Computed values

| Formula | Space group | Method | Bulk resistivity at room temperature [uOhm cm] |
|---|---|---|---|
| YMgZn | No. 189 | r2SCAN meta-GGA | 46.0 |
| BaMn2Ge2 | No. 139 | DFT (PBEsol) | 79.0 |
| SrAg4In8 | No. 139 | r2SCAN meta-GGA | 24.0 |
| TaFeP | No. 62 | r2SCAN meta-GGA | 47.0 |